{"formula": "amorphous InGaZnO4", "case": "O atom (bonded to 2 In and 2 Ga; 2.48 Å from the defect) at an O vacancy holding one H (charge -1; as H on metal; the missing O was bonded to 1 In, 1 Ga and 1 Zn; nearest metals In at 1.8 Å, Zn at 1.9 Å, Ga at 2.1 Å, In at 2.7 Å and In at 3.5 Å)", "xc": "r2SCAN", "remark": "such values missed their lab check; a learned potential made the glass; it may ionize in a larger cell; metals trap two of the electrons, and in HSE06 such forms are almost never as stable as charge +1; the sign means little, as η is near 1", "¹⁷O quadrupole coupling constant (C_Q) [MHz]": 3.25, "electric field gradient asymmetry parameter": 0.91}